tetragonal HfZn2Ge(001) surface (space group P4/mmm, tetragonal) by r²SCAN => surface energy 1.15 J m-2
melilite-type strontium magnesium disilicate(201) surface by r²SCAN => surface energy 1.21 J m-2
tetragonal YbAgS2(211) surface (space group I4_1/amd, tetragonal) by r2SCAN+rVV10 => surface energy 0.91 J m-2
monoclinic Ba3Cu4Sb4(40-1) surface (space group C2/m, monoclinic) by r²SCAN => surface energy 0.57 J m-2
rhombohedral Fe4AlSi3(11-23) surface (space group R3, rhombohedral) by r²SCAN => surface energy 1.97 J m-2
triclinic NaGeTe2(010) surface (space group P-1, triclinic) by r2SCAN+rVV10 => surface energy 0.39 J m-2
tetragonal Be8Cd7PbGe16P32(211) surface (space group I-4, tetragonal) by r²SCAN => surface energy 0.71 J m-2
hexagonal SrAuP(11-23) surface (space group P6_3/mmc, hexagonal) by r²SCAN => surface energy 0.81 J m-2
orthorhombic TaNiP(013) surface (space group Pnma, orthorhombic), NM calculation by r²SCAN => surface energy 1.99 J m-2
tetragonal Ta4GaB(310) surface (space group P4/mcc, tetragonal) by r²SCAN => surface energy 3.26 J m-2
Zn8AlSi7Sb16 (space group I-4), (112) surface by r²SCAN => surface energy 0.68 J m-2
trigonal SrPt6B4(11-20) surface (space group P-3m1, trigonal) by r²SCAN => surface energy 1.17 J m-2
tiemannite (mercury selenide), (110) surface by r2SCAN+rVV10 => surface energy 0.31 J m-2
triclinic Zr15RuO32(02-1) surface (space group P1, triclinic) by r²SCAN (remark: may be polar) => surface energy 1.42 J m-2
orthorhombic Li2Ba4Cd3P6(043) surface (space group Cmcm, orthorhombic) by r²SCAN (remark: perhaps lowered by a distortion) => surface energy 0.74 J m-2
SrIn3 (space group P63/mmc), (20-21) surface by r²SCAN (remark: perhaps lowered by a distortion) => surface energy 0.54 J m-2